Simulation summary

- initially bare Mo(110), then modified (added Br: 1.2 per nm²), recoil ejection of Br from the surface, kick along the outward normal to the Br atom, which has 3 Br-Mo bonds to the surface and is outermost, 0.84 nm² cell at 0 K: r2SCAN molecular dynamics (remark: not checked against measurements) outward kinetic energy left to the Br once it has escaped (estimated after a recoil of 4.379 eV) 0.15 eV, outward kinetic energy left to the Br once it has escaped (estimated after a recoil of 6.061 eV) 1.86 eV
- surface obtained by adding 2.8 Br atoms per nm² to bare Cu(110), recoil ejection of Br from the surface, outward normal impulse on an outermost bromine atom bound to the surface via 2 copper neighbors, 0.72 nm² simulation cell at 0 K: r2SCAN molecular dynamics (remark: not checked against measurements) outward kinetic energy left to the Br once it has escaped (estimated after a recoil of 3.941 eV) 0.17 eV, outward kinetic energy left to the Br once it has escaped (estimated after a recoil of 5.099 eV) 1.42 eV